the O_2Ge≡Si• center near the SiO<sub>2</sub>/Ge(001) interface (1.1 Å into the amorphous SiO2 from interface 2, total charge 0, reaction: Si• + NH3 → Si-NH2 + H) was studied in r2SCAN+rVV10 (remark: one path at one site in one model; the bonds that change differ from those named; the released atom ends up bonded, not free; the products have a lower arrangement; not checked against measurements), where its final-state energy on the reaction path, measured from the unreacted neutral dangling bond and isolated NH<sub>3</sub> equals -0.48 eV.